Simulation summary

crystal & system & functional & remark & ¹⁷O NMR quadrupolar coupling parameter C_Q [MHz] \\
\hline
underdense amorphous InGaZnO$_4$ of density 4.75 g/cm³ & O atom (bonded to 2 Ga and 1 Zn; 3.43 Å from the defect) at an O vacancy (charge 0; the missing O was bonded to 2 In, 1 Ga and 1 Zn; nearest metals Ga at 2.0 Å, Zn at 2.5 Å, In at 2.6 Å, In at 2.9 Å and Zn at 3.3 Å) & HSE06 on r2SCAN geometries & such values missed their lab check; a learned potential made the glass & 4.48 \\